Simulation summary

r²SCAN predicts that LaIrGa₃ (I4mm, no. 107) has a mean atomic volume of 20 Å³ per atom.